Computed values

Zn at the coincidence interface of Cu(111) with Ta-terminated rock-salt TaN(111), most stable site, one solute atom per 0.72 nm², matched at 13:9 surface cells, rotated by 13.9°, TaN strained by -2.3% and -2.3% by r2SCAN (remark: an idealized interface, with no sites tried inside the TaN; the partner has distorted) -> shortest Zn-Cu distance from the solute 2.55 Å, Bader charge of the Zn solute 0.23 e, Voronoi volume of the Zn solute 12.0 Å³